DFT results

[HSE06] rutile tin dioxide, Ga-for-Sn substitution (Ga_Sn) (remark: further charges may be stable): zero phonon line (electron capture at charge 0) = 2.14 eV, relaxation energy (electron capture at charge 0) = 1.25 eV, mean phonon energy (electron capture at charge 0) = 52 meV, lower bound on the Huang Rhys factor (electron capture at charge 0) = 23.9, classical barrier to nonradiative capture (electron capture at charge 0) = 0.16 eV, emission peak if radiative (electron capture at charge 0) = 0.89 eV